Calculated properties

* Y3Au2Sn4 (C2/m): r2SCAN unscreened plasma energy of the conduction electrons 3.28 eV, minimum principal-axis bare plasma energy ħω_p,min 2.84 eV, lowest bulk plasmon energy 13.04 eV, solar absorptivity of the opaque material 47 %, luminous transmittance T_lum for a 10 nm thin film 26 %, spectral width of the hyperbolic regime 0.00 eV
* Sc5MoRu6 (Immm): r2SCAN unscreened plasma energy of the conduction electrons 5.26 eV, minimum principal-axis bare plasma energy ħω_p,min 4.98 eV, lowest bulk plasmon energy 11.23 eV, solar absorptivity of the opaque material 43 %, luminous transmittance T_lum for a 10 nm thin film 19 %, spectral width of the hyperbolic regime 0.00 eV
* RhPd2AuIn4 (R-3m): r2SCAN unscreened plasma energy of the conduction electrons 6.55 eV, minimum principal-axis bare plasma energy ħω_p,min 5.86 eV, lowest bulk plasmon energy 11.26 eV, plasmonic quality factor −ε_1/ε_2 at 633 nm 0.49, solar absorptivity of the opaque material 35 %, luminous transmittance T_lum for a 10 nm thin film 37 %
* FePt3 (Cmmm): r2SCAN unscreened plasma energy of the conduction electrons 6.42 eV, minimum principal-axis bare plasma energy ħω_p,min 5.82 eV, plasmonic quality factor −ε_1/ε_2 at 633 nm 0.56, solar absorptivity of the opaque material 29 %, luminous transmittance T_lum for a 10 nm thin film 17 %, spectral width of the hyperbolic regime 0.00 eV
* Ca2RuZn6 (P-3m1): r2SCAN unscreened plasma energy of the conduction electrons 3.73 eV, lowest bulk plasmon energy 12.13 eV, plasmonic quality factor −ε_1/ε_2 at 633 nm 0.42, solar absorptivity of the opaque material 34 %, luminous transmittance T_lum for a 10 nm thin film 21 %, spectral width of the hyperbolic regime 0.00 eV
* Pd8AgSn2 (Immm): r2SCAN unscreened plasma energy of the conduction electrons 4.68 eV, minimum principal-axis bare plasma energy ħω_p,min 4.40 eV, plasmonic quality factor −ε_1/ε_2 at 633 nm 0.48, solar absorptivity of the opaque material 35 %, luminous transmittance T_lum for a 10 nm thin film 27 %, spectral width of the hyperbolic regime 0.00 eV
* Mg2In3Ga2 (P-1): r2SCAN unscreened plasma energy of the conduction electrons 6.01 eV, minimum principal-axis bare plasma energy ħω_p,min 4.86 eV, lowest bulk plasmon energy 12.04 eV, plasmonic quality factor −ε_1/ε_2 at 633 nm 0.82, solar absorptivity of the opaque material 23 %, luminous transmittance T_lum for a 10 nm thin film 12 %
* BaCa2LaRh (P4/mmm): r2SCAN unscreened plasma energy of the conduction electrons 2.54 eV, minimum principal-axis bare plasma energy ħω_p,min 2.47 eV, lowest bulk plasmon energy 9.28 eV, plasmonic quality factor −ε_1/ε_2 at 633 nm 0.12, solar absorptivity of the opaque material 47 %, luminous transmittance T_lum for a 10 nm thin film 37 %